Compound & Symmetry & Theory & Remark & Formation energy [eV/atom] \\
\hline
GeHf$_{2}$C$_{2}$Sn & #44 & PBEsol & - & 0.12 \\
SrAgBi & #194 & PBE+D3(BJ) & doubtful: it includes the strain energy of another functional's geometry & -0.59 \\
W$_{3}$MoSe$_{5}$Te$_{3}$ & #6 & PET-MAD-S 1.6 (machine-learned potential) & doubtful: it includes the strain energy of another functional's geometry & -0.40 \\
Sn$_{4}$AlInN$_{2}$ & #187 & PBEsol & - & 0.24 \\